| crystal | method | length of the breaking Ti-Cl bond in the transition state [angstrom] | transition-state Cl–H distance for the bond being formed [angstrom] | TS imaginary mode frequency with a frozen slab (absolute value) [cm⁻¹] | q$_{ads}$(TS), net Bader charge [e] | ZPE(TS) − ZPE(reactant state) [eV] |
|---|---|---|---|---|---|---|
| reaction Ti(N(CH3)2)2Cl2* + H* → Ti(N(CH3)2)2Cl* + HCl* on Si-terminated C49-TiSi2(021) (axes a < c < b) | rev-vdW-DF2 | 3.24 | 1.38 | 58 | -0.69 | -0.01 |